Simulation summary

DFT-PBEsol predicts that a random distribution of interstitial nitrogen in W (Im-3m) (c = 6.0/100 per lattice site) has a Fermi-level DOS per atom of 0.52 states/(eV atom). DFT-PBEsol gives antisite disorder in LiAl (Fd-3m) (long-range order parameter 0.75, where 1 is ordered and 0 random) a Fermi-level DOS per atom of 0.24 states/(eV atom) and a ΔE per atom with respect to the ideal crystal of 0.046 eV per atom. r²SCAN on PBEsol geometries gives randomly distributed substitutional Mo on Al sites in AlRu (Pm-3m) (defect-to-lattice-site ratio 6.1:100, corresponding to 12% of the aluminum positions) a Fermi-level DOS per atom of 0.62 states/(eV atom). r²SCAN on PBEsol geometries gives a-Cu80Al20 (formed by rapid cooling of the melt) (remark: one sample is partly crystalline; a learned potential made the glass) a DOS(EF) of 0.30 states/(eV atom). r²SCAN on PBEsol geometries gives randomly distributed substitutional C on Si sites in CoSi (P2_13) (defect-to-lattice-site ratio 3.1:100, corresponding to 6% of the silicon positions) a Fermi-level DOS per atom of 0.20 states/(eV atom). LDA on PBEsol geometries predicts that randomly located aluminum vacancy defects (V_Al) in AlRe2 (I4/mmm) (defect-to-lattice-site ratio 6.2:100, corresponding to 19% of the aluminum positions) (remark: a cell changed shape, which a film might not allow) has a Fermi-level DOS per atom of 0.47 states/(eV atom). r²SCAN on rescaled PBEsol geometries gives a freestanding 0.2-nm-thick (111)-oriented thin film of Co (Fm-3m) (number of atomic layers N = 1) a Fermi-level DOS per atom of 2.10 states/(eV atom). DFT-r2SCAN gives a free-standing 0.42 nm diameter [111] nanowire of Mo3Al (Pm-3n) (8 atoms per repeat, as Al2Mo6) (remark: partly reconstructed from the ideal cut; magnetic here, unlike the bulk, perhaps spuriously; functionals differ widely on its moments; its moments gain little, and may vanish with more k-points) a Fermi-level density of states D(EF) after broadening (EF lying in the energy gap) of 0.206 states/(eV atom). LDA on PBEsol geometries gives a random distribution of interstitial hydrogen in Cu (Fm-3m) (c = 5.8/100 per lattice site) a Fermi-level DOS per atom of 0.28 states/(eV atom). DFT-r2SCAN predicts that a free-standing 4 nm thick (110) film of RhAl (Pm-3m) (19 atomic layers) has a Fermi-level DOS per atom of 0.236 states/(eV atom). DFT-r2SCAN predicts that a freestanding [110]-oriented nanowire, 1.21 nm in diameter, of AlIr (Pm-3m) (36-atom Al18Ir18 repeat unit) (remark: magnetic here, unlike the bulk, perhaps spuriously; functionals differ widely on its moments) has a Fermi-level DOS per atom of 0.446 states/(eV atom). LDA on PBEsol geometries predicts that randomly located aluminum vacancy defects (V_Al) in Al3Pt2 (P-3m1) (defect-to-lattice-site ratio 6.0:100, corresponding to 10% of the aluminum positions) has a Fermi-level DOS per atom of 0.29 states/(eV atom). LDA on PBEsol geometries predicts that randomly placed Si atoms on W sites in WSi2 (I4/mmm) (3.2 per 100 lattice sites, or 10% of the W sites) has a Fermi-level DOS per atom of 0.22 states/(eV atom). DFT-r2SCAN predicts that a free-standing 0.19 nm thick (100) film of Rh (Fm-3m) (1 atomic layer) (remark: magnetic here, unlike the bulk, perhaps spuriously) has a Fermi-level DOS per atom of 1.73 states/(eV atom). PBEsol on rescaled r²SCAN geometries predicts that a freestanding 0.78-nm-thick (110)-oriented thin film of Mo3Si (Pm-3n) (9-layer slab, Si-terminated on both sides) has a Fermi-level DOS per atom of 0.589 states/(eV atom). PBEsol on rescaled r²SCAN geometries gives a freestanding 1.1-nm-thick (100)-oriented thin film of Al2Cu (I4/mcm) (atomic layers: 11, termination: Al on both faces, as-cut spacing to next Al layer: 1.09 Å) a Fermi-level DOS per atom of 0.350 states/(eV atom). DFT-r2SCAN gives a free-standing 1.81 nm thick (111) film of Ta (Im-3m) (19 atomic layers) (remark: magnetic here, unlike the bulk, perhaps spuriously; functionals differ widely on its moments) a Fermi-level DOS per atom of 1.02 states/(eV atom). DFT-PBEsol predicts that a-NiAl (formed by rapid cooling of the melt) (remark: a learned potential made the glass) has a DOS(EF) of 0.44 states/(eV atom) and an energy above the Pm-3m crystal of 0.215 eV/atom. DFT-r2SCAN predicts that a freestanding [110]-oriented nanowire, 1.66 nm in diameter, of NiSi2 (Fm-3m) (63-atom Ni21Si42 repeat unit) has a Fermi-level DOS per atom of 0.288 states/(eV atom). RPBE on rescaled r²SCAN geometries predicts that a freestanding [100]-oriented nanowire, 0.65 nm in diameter, of Al3Sc (Pm-3m) (8-atom Al6Sc2 repeat unit) has a Fermi-level DOS per atom of 0.761 states/(eV atom). LDA on PBEsol geometries predicts that randomly located ruthenium vacancy defects (V_Ru) in RuSi (Pm-3m) (defect-to-lattice-site ratio 6.1:100, corresponding to 12% of the ruthenium positions) has a Fermi-level DOS per atom of 0.24 states/(eV atom). DFT-r2SCAN predicts that a freestanding [111]-oriented nanowire, 0.77 nm in diameter, of Au (Fm-3m) (19-atom repeat unit) (remark: partly reconstructed from the ideal cut) has a Fermi-level DOS per atom of 0.334 states/(eV atom). r²SCAN on PBEsol geometries predicts that a random distribution of interstitial oxygen in Al (Fm-3m) (c = 5.8/100 per lattice site) has a Fermi-level DOS per atom of 0.34 states/(eV atom). r²SCAN on PBEsol geometries predicts that amorphous Cu80C20 (melt-quenched) (remark: some light atoms bonded to each other; not fully relaxed; a learned potential made the glass) has a DOS(EF) of 0.25 states/(eV atom). r²SCAN on PBEsol geometries gives a random distribution of interstitial boron in Ti (P6_3/mmc) (c = 12.0/100 per lattice site) (remark: the lattice partly rebuilt itself on relaxing; a cell changed shape, which a film might not allow) a Fermi-level DOS per atom of 1.0 states/(eV atom). PBEsol on rescaled r²SCAN geometries gives a free-standing 0.75 nm diameter [111] nanowire of RhSi (P213) (28 atoms per repeat, as Rh14Si14) (remark: partly reconstructed from the ideal cut) a Fermi-level density of states D(EF) after broadening (EF lying in the energy gap) of 0.123 states/(eV atom). DFT-PBEsol gives randomly distributed substitutional Si on Ni sites in NiSi (Pnma) (defect-to-lattice-site ratio 6.2:100, corresponding to 12% of the nickel positions) (remark: a cell changed shape, which a film might not allow) a Fermi-level DOS per atom of 0.34 states/(eV atom). r²SCAN on PBEsol geometries gives amorphous ZrSi (melt-quenched) (remark: a learned potential made the glass) a DOS(EF) of 0.49 states/(eV atom) and an energy above the Cmcm crystal of 0.348 eV/atom. DFT-r2SCAN gives a free-standing 0.89 nm thick (110) film of Mo (Im-3m) (4 atomic layers) a Fermi-level DOS per atom of 0.846 states/(eV atom). LDA on PBEsol geometries predicts that randomly distributed substitutional O on N sites in Mo2N (I4_1/amd) (defect-to-lattice-site ratio 6.2:100, corresponding to 19% of the nitrogen positions) (remark: the perfect host distorts too; even the perfect host changes shape in PBEsol, so it may not keep this structure) has a Fermi-level DOS per atom of 0.68 states/(eV atom). PBEsol + non-self-consistent spin-orbit coupling predicts that a free-standing 2.94 nm thick (100) film of Pt (Fm-3m) (15 atomic layers) has a Fermi-level DOS per atom of 1.81 states/(eV atom). LDA on PBEsol geometries predicts that a-Co35Al65 (formed by rapid cooling of the melt) (remark: a learned potential made the glass) has a DOS(EF) of 0.50 states/(eV atom).